Within r²SCAN+U, Nd4Ni3O8 [I4/mmm, No. 139] is found to have a modulus of rigidity (G) of 57.7 GPa, an E of 154 GPa, a Poisson's ratio σ of 0.33, a crystallographic density D_x of 7.38 g/cc, an incompressibility K of 149 GPa and a universal anisotropy index A^U of 3.1.
tin(II) sulfate [Pnma, No. 62] was studied in r²SCAN+rVV10, where its number of electrons in occupied 2p states per O atom equals 4.9 and its occupied O 2p band center relative to the valence band maximum equals -3.71 eV.